{"formula": "zincblende Si0.5Ge0.5", "sg": "F-43m", "case": "F interstitial, an ordered alloy, charge 0, spin 1/2, about Cs symmetry, nucleus: Si with 4 Ge at 2.38 to 2.40 Å, 5.51 Å from the atom with the most spin", "xc": "HSE06", "remark": "this charge is never the stable one", "Voronoi spin population of the atom [electrons]": 0.024, "site-projected net spin of s character (PAW sphere) [electrons]": 0.004, "p contribution to the site's PAW-sphere spin magnetisation [electrons]": 0.008}
{"formula": "an isolated pair of neutral Sc and Ir atoms", "case": "lowest electronic state found, the interaction energy over the bare nuclei's repulsion", "xc": "scalar-relativistic r2SCAN", "remark": "not checked against measurements; lacks spin-orbit coupling, which matters here", "screening function at r = 1.6 Å": -4.98e-05, "screening function at r = 1.8 Å": -0.000376}
{"formula": "amorphous Si3N4 with 4.3 NH2 and 4.3 NH per nm²", "case": "bis(ethylcyclopentadienyl)ruthenium adsorbed on a full inhibitor layer of acetylacetone (enol) (bound by Hacac + NH2* → C5H7O2* + NH3; 3.4 per nm²), less one molecule per cell,, 1.16 nm² cell", "xc": "transition-state theory on ωB97M-V//r2SCAN+rVV10", "remark": "not checked against measurements; one patch of a glass that a learned potential made; the slab has a lower form; with estimated vibrations", "Arrhenius desorption activation energy of the intact molecule at 250 °C [eV]": 0.83, "log10 k_des (k_des in s⁻¹) for desorption of the intact molecule at 150 °C": 8.4, "log10 k_des (k_des in s⁻¹) for desorption of the intact molecule at 250 °C": 10.3, "log10 k_des (k_des in s⁻¹) for desorption of the intact molecule at 350 °C": 11.5}
{"formula": "reaction NH3* + Cl* → NH2* + HCl* on Rh(111) precovered with 6.0 Cl per nm²", "case": "1.01 nm² cell", "xc": "rev-vdW-DF2", "nitrogen-hydrogen distance in the activated complex (bond being broken) [Å]": 1.65, "forming H-Cl bond distance at the TS [Å]": 1.42, "imaginary frequency of the transition state (magnitude, rigid slab) [cm⁻¹]": 432, "Bader charge on the adsorbate in the transition state (net) [e]": -0.22, "ZPE correction to the forward barrier [eV]": -0.19}
{"formula": "hexagonal Pb3La5As", "sg": "P63/mcm", "case": "r2SCAN structure", "xc": "LAK", "remark": "its Fermi surface is small, so slight doping could change this greatly", "a-axis ρ₀λ figure of merit in the constant-mean-free-path approximation [×10⁻¹⁶ Ω m²]": 318, "ρ₀λ product along c (constant mean free path approximation) [×10⁻¹⁶ Ω m²]": 229, "constant-mean-free-path ρλ (harmonic mean over the three principal axes) [×10⁻¹⁶ Ω m²]": 282}
{"formula": "gas-phase electron-impact dissociative ionization e + TaCl5 → TaCl4⁺ + Cl + 2e", "xc": "r2SCAN-D4//ωB97X-D3(BJ)", "remark": "not checked against measurements", "thermodynamic threshold energy at 0 K [eV]": 10.79}
{"formula": "amorphous In-Ga-Zn oxide (In:Ga:Zn = 2:1:2)", "case": "O atom (bonded to 1 In, 1 Ga and 2 Zn at 1.85 to 2.38 Å), defect-free, quenched sample 1", "xc": "r2SCAN with semicore states", "remark": "such values missed their lab check; a learned potential made the glass", "¹⁷O QCC (C_Q) [MHz]": 2.64}
{"formula": "Co(0001) with Cu on 1/4 of the lattice sites of the first layer", "xc": "RPBE", "remark": "the added element's arrangement is assumed", "E_vac − EF [eV]": 4.69}
{"formula": "indium-doped wurtzite Al0.75Sc0.25N (16.7% of cation sites)", "case": "stress-free, one quasi-random Al28Sc12In8N48 cell", "xc": "r2SCAN", "remark": "the same calculation in r2SCAN+rVV10 missed its lab check", "electromechanical coupling coefficient k_t² [%]": 11.6}
{"formula": "AlAs", "sg": "F-43m", "case": "Bi on As's site at the intrinsic stacking fault on (111), charge 0", "xc": "HSE06 on r2SCAN geometries", "remark": "not checked against measurements", "segregation energy at the site closest to the fault plane (negative = bound) [eV]": -0.021}
{"formula": "Sc-doped m-Hf0.5Zr0.5O2 (P21/c), 6.25 cat% Sc, with 1.56% compensating O vacancies", "case": "clamped to the polar phase's (111) plane at +1% biaxial strain, in its own lowest orientation, one quasi-random Hf15Zr15Sc2O63 cell", "xc": "r2SCAN+rVV10", "mean Sc charge state from Bader partitioning, positive for electron loss [e]": 2.10, "mean Hf charge state from Bader partitioning, positive for electron loss [e]": 2.71, "mean Zr charge state from Bader partitioning, positive for electron loss [e]": 2.68, "mean O charge state from Bader partitioning, positive for electron loss [e]": -1.35}
{"formula": "perovskite CaTiO3:Sn (1 Sn_Ti per 8 f.u.)", "case": "stress-free, space group P1, pseudocubic axes a ≤ b ≤ c, single domain at 0 K and fixed strain", "xc": "PBEsol", "remark": "the same calculation in r2SCAN+rVV10 missed its lab check; functionals disagree on how polar it is; the cell is polar, so this may be a frozen ferroelectric's response; r2SCAN+rVV10 overestimates undoped CaTiO3's permittivity", "effective k value along a over ±1 MV/cm": 162, "P_ind at 1 MV/cm along the less polarizable of +a and −a [μC/cm2]": 13.96, "energy storage density (ESD) at 1 MV/cm in the stiffer of the ±a directions [J/cm³]": 5.50, "field-induced polarization along a at 1 MV/cm (softer sense) [μC/cm2]": 14.53, "stored energy density at 1 MV/cm along a (softer field polarity) [J/cm³]": 5.24}